| compound | space group | system | functional | remark | result |
|---|---|---|---|---|---|
| Ba1 Cu1 In1 Sn2 | Imm2 | - | PBEsol | - | E_f -0.44 eV/atom |
| Cu1 La2 O6 Y1 | P2/m | - | MS-PBEl | - | atomic volume 14.4 Å³/atom |
| Au1 Bi1 Cs1 Li1 | Ama2 | - | PBEsol | - | atomic volume 34.8 Å³/atom |
| Sc2AuIn | P4/mmm | at 2 GPa | TASK | - | electronic DOS in a window of about ±0.2 eV centered on the Fermi energy 0.559 states/eV per atom |
| Mo1 S2 Se2 W1 | P1 | - | PET-OMat-S+D3(BJ) (machine-learned potential) | - | Voigt–Reuss–Hill shear modulus 36.59 GPa; Young's modulus (Voigt–Reuss–Hill average) 90.15 GPa; highest Γ-point phonon frequency of the simulation cell 422.6 cm⁻¹; E_mix (ref. WMoSe₄ and WMoS₄, both Cm) -4.136 meV atom⁻¹; ν (Hill average) 0.232 |
| K3 Ta1 Te4 | I4̄3m | - | PBEsol | doubtful | static relative permittivity 10.2 |
| Cd2 P3 Pb2 Sb1 | C2 | - | r2SCAN | - | mean distance between the lead site and the 4 closest atoms 2.704 angstrom |
| Al1 B1 Ir4 Mg4 | C2/m | - | r2SCAN | - | atomic volume 15.7 Å³/atom |
| As4 Pb3 | P4̄3m | - | TPSS | - | electronic DOS in a window of about ±0.2 eV centered on the Fermi energy 0.187 states/eV per atom |
| Pd2 Pt1 Sc1 | P4/mmm | at 15 GPa | rev-vdW-DF2 | without LO-TO splitting | highest Γ-point phonon frequency 259 cm⁻¹ |
| Nb3Ru | Immm | - | r2SCAN+SOC | - | atomic volume 16.8 Å³/atom |
| Hg4 Se3 Te1 | Pmm2 | - | WC | doubtful: it includes the strain energy of another functional's geometry | E_f -0.20 eV/atom |
| TiMo2Pt2Al3 | P4mm | - | HSE06 | - | calculated Eg 0.00 eV |
| Ga3AlP2As2 | Amm2 | - | PBEsol | - | atomic volume 21.4 Å³/atom |
| Ge1 Ru4 Zr3 | Im3̄m | - | HSE06 | - | E_f -0.84 eV/atom |
| Co1 Pd3 | P4/mmm | +2% biaxial strain in the (001) plane, other dimensions held | CHGNet 0.3.0 (machine-learned potential) | without LO-TO splitting | highest Γ-point phonon frequency 159 cm⁻¹ |
| SrBO3 | P1 | - | LAK | - | calculated minimum direct energy gap 4.932 eV |
| F2 N2 O6 Ti1 | P3̄ | - | HSE06+D3 | - | density 2.824 g cm⁻³; avg. NN distance rNN 1.396 angstrom; lattice parameter a 4.604 angstrom; c-axis length 6.724 angstrom; mean distance between the nitrogen site and the 4 closest atoms 1.348 angstrom |
| Al1 As1 Ga2 O7 | Cm | on the lattice of AlGa2PO7 | PBEsol | - | calculated minimum direct energy gap 3.351 eV |
| Ag1 Ni5 Sn2 | Amm2 | - | PBEsol | - | frequency of the lowest Γ-point optical mode (negative values denote imaginary frequencies) 68.40 cm⁻¹; electron-phonon coupling strength λ 0.178; electronic mean free path ℓ at 300 K 10.51 nm |
| BeZn3Se4 | I-42m | - | PBEsol | - | frequency of the lowest Γ-point optical mode (negative values denote imaginary frequencies) 73.39 cm⁻¹; average κL at 300 K 14.61 W/mK; in-plane (⊥ c) lattice thermal conductivity at 300 K 14.99 W/mK; c-axis phonon thermal conductivity κph at T = 300 K 13.83 W/mK; orientation-averaged phonon thermal conductivity at 300 K for isotopically pure material 15.55 W/mK |
| Rh7 Sn1 | Fm3̄m | - | r2SCAN-L | - | E_f -0.12 eV/atom |
| Hf2HgI2Br2 | C2/m | - | HISS | - | calculated minimum direct energy gap 1.483 eV; hole eff. mass (directional harmonic avg.) 0.965 m0 |
| Cs1 H1 Pd2 | Fd3̄m | - | r2SCAN | - | E_f -0.19 eV/atom |